Simulation summary

BaPdO$_{3}$ (P6$_{3}$mc); PBEsol; static dielectric constant: 15
AlInN$_{2}$ (P$\bar{4}$m2); PBEsol (remark: doubtful); static dielectric constant: 11
NbCoSi (F$\bar{4}$3m); PBEsol (remark: doubtful); static dielectric constant: 33
Cs$_{2}$Ca$_{2}$AsSb (P4mm); r²SCAN; static dielectric constant: 11